Q: What does r2SCAN+rVV10 give for tetragonal ZnSn₂Sb (space group I4̄2d)?
A: The calculated band gap is 0.00 eV.

Task: estimate the r2SCAN result for monoclinic YIn₃S₆ (space group P2₁/m).
Answer: density 4.78 g/cm³, energy above competing phases 34 meV/atom and cohesive energy 4.05 eV/atom
Experimentally, YIn3S6 (orthorhombic, Pbam) has a density of 4.38 g/cm³ (directly measured density).

Task: estimate the r2SCAN result for orthorhombic Ca₅Si₄B₃₀ (space group Amm2).
Answer: surface energy of the lowest termination of the easiest face 1.61 J/m² and share of Si in the easiest face as seen from above 18 %

Q: What does r2SCAN give for orthorhombic KSiON(001) surface (space group P2₁2₁2₁)?
A: The surface energy is 1.09 J/m2.

Q: What does r2SCAN+U give for rhombohedral CrTi(BO₃)₂ (space group R3̄)?
A: The energy of formation is -2.76 eV/atom.

Q: What does r2SCAN give for trigonal Na₂PtCuSn₂ (space group P3m1)?
A: The energy of formation is -0.24 eV/atom.

Task: estimate the r2SCAN+rVV10 result for cubic LiBr(211) surface (space group F4̄3m).
Answer: surface energy 0.38 J/m2

Task: estimate the r2SCAN result for tetragonal Be₃WN₄(112) surface (space group I4̄2m).
Answer: surface energy 1.64 J/m2